Simulation summary

clean AlN(10-10), reaction NH3(g) → NH2* + H* (dissociative adsorption; NH2 goes to the Al atom and H to the N atom) at two top atoms that surface each other across a trough (bare Al and bare N), 1.23 nm² cell; transition-state theory on ωB97M-V//r2SCAN+rVV10 (remark: r2SCAN+rVV10 missed its lab check on barriers); log10[k(1100 °C)/s⁻¹], starting from the adsorbed state 12.5; log10[k(1350 °C)/s⁻¹], starting from the adsorbed state 12.6
gaseous Y(thd)3, thd: 2,2,6,6-tetramethyl-3,5-heptanedionato; PBE0-D3(BJ); central-atom-to-ligand Y-O distance 2.232 Å; central Y atomic charge from intrinsic atomic orbitals 1.43 e; q(Y) of the central atom from Bader analysis 2.34 e